Calculated properties

| crystal | space group | system | functional | remark | result |
|---|---|---|---|---|---|
| Al2O3 | R-3c | corundum-type structure, in compression along [10-10], other stresses relaxed | RPBE | - | compressive true stress σ$_{true}$ at 12% compressive strain 59.3 GPa; compressive true stress σ$_{true}$ at 14% compressive strain 72.4 GPa; compressive true stress σ$_{true}$ at 16% compressive strain 86.8 GPa; compressive true stress σ$_{true}$ at 18% compressive strain 102.3 GPa |
| MeCHO adsorbed on Si(100)-(2×1), with one H on each dimer atom | - | adsorbed without dissociation, 0.85/nm² | r²SCAN+rVV10 | at best metastable, as a reacted form is lower in r2SCAN+rVV10 | E$_{def}$(surface) 0.01 eV; distortion energy of the adsorbate, E$_{dist}$,ads 0.01 eV; interaction term of the adsorption energy, with adsorbate and surface in their deformed geometries -0.33 eV; non-local van der Waals contribution to the adsorption energy -0.18 eV |